{"formula": "tetragonal Al2CaTe4", "sg": "P4/nbm", "case": "(100) slab, 8.0 Å slab", "xc": "HSE06", "computed smallest direct gap [eV]": 2.795}
{"formula": "orthorhombic Ag2GeSTe2", "sg": "Cmc21", "case": "(100) slab, 13.0 Å slab", "xc": "HSEsol", "computed smallest direct gap [eV]": 1.145}
{"formula": "La3CuO6", "case": "(110) film, about 10 Å thick (on the ordered crystal's own axes), with Se for the outermost O", "xc": "WC", "computed smallest direct gap [eV]": 0.453}
{"formula": "orthorhombic AlCsH2", "sg": "Cmcm", "xc": "N12-SX", "computed smallest direct gap [eV]": 1.487}